First-principles data

We ran PBE0 on O48Si23Tc in #5 (remark: the magnetic order is undecided) and found that its largest atomic moment is 1.50 μB and its magnetisation is 0.04 T.

We ran r2SCAN meta-GGA on CaCdO2(001) in #123 and found that its surface energy is 0.8 J/m².

We ran r2SCAN meta-GGA on O32ReSb12Ta3 in #1 and found that its density is 7.02 g/cm³ and its cohesive energy is 4.98 eV/atom.

When Fe4NiSi3 in P-31m is calculated with r2SCAN meta-GGA, the volume is 11 Å³ per atom.

We ran r2SCAN meta-GGA on CoFe2Ru in #216 and found that its density is 9.10 g/cm³, its cohesive energy is 5.07 eV/atom and its states at Fermi level is 0.50 per eV per atom.

We ran BEEF-vdW on NdMg5Ni in Cmcm (compare: mixture) and found that its formation energy in BEEF-vdW is -0.149 eV per atom, its spread of the formation energy over BEEF-vdW's ensemble is 0.036 eV per atom, its spread of the energy above the mixture of its competing phases is 6 meV per atom and its share of the ensemble in which it lies below the mixture of its competing phases is 81 %.

As measured, BaB2O4 (R3c) has a density of 3.74 g/cm³. When barium metaborate in #60 is calculated with r2SCAN meta-GGA, the density is 3.75 g/cm³, the energy above competing phases is 18 meV/atom and the cohesive energy is 6.57 eV/atom.

We ran r2SCAN meta-GGA on Sr16Bi7PdPtSc7O48 in P1 and found that its formation energy is -2.5 eV per atom.

When Ga8Gd16O35 in #1 is calculated with r2SCAN meta-GGA, the volume is 15 Å³ per atom.

We ran r2SCAN meta-GGA on Cu6GeMoS8 in #216 and found that its shear modulus is 26 GPa and its Young's modulus is 71 GPa.

When SiTeSe in Cc is calculated with r2SCAN with spin-orbit coupling, the spin splitting at the conduction edge in r2SCAN is 11 meV and the valley splitting of the valence edge in r2SCAN is 0.000 meV.

We ran r2SCAN meta-GGA on GeOSc in #129 and found that its shear modulus is 51 GPa and its Young's modulus is 132 GPa.